effective-mass theory with HSE06 parameters and dopant level gives GaAs with 1×10¹³ cm⁻³ Ge at −0.31% strain a dopant binding energy EB of 29.3 meV and a root-mean-square radius of 3.41 nm.

VASP (r²SCAN) predicts that GaP with 1×10¹³ cm⁻³ Mg at +0.42% strain has a dopant binding energy EB of 46.4 meV and a root-mean-square radius of 2.44 nm.

VASP (r²SCAN) gives GaAs with 2×10¹³ cm⁻³ Zn at +0.315% strain a dopant binding energy EB of 23.9 meV, a root-mean-square radius of 4.05 nm and a freeze-out temperature of 33.7 K.

VASP (PBEsol) predicts that Si with 1×10¹⁶ cm⁻³ B at +0.35% strain has a dopant binding energy EB of 35.6 meV, a root-mean-square radius of 2.98 nm and a freeze-out temperature of 95.8 K.